Simulation summary

Q: What does PBEsol give for the SrMg2FeH8(10-10) surface in P-3m1, No. 164 (film 3.9 angstroms in thickness) (remark: doubtful)?
A: The electron affinity χ is 2.00 eV.